Calculated properties

r²SCAN+rVV10 predicts that Si in place of Al paired with C in place of N at the 180° domain wall on (10-10) in wurtzite AlN (the zigzag inversion boundary IDB*, charge 0, defect at (0.333, 0.667, 0) and (-0.333, 0.333, 0) of the non-polar parent's cell, one defect per 93 Å² of wall) has a shortest carbon bond in the energetically preferred domain of 1.78 Å and a Bader partial charge of the carbon atom in its preferred domain of -3.05 e.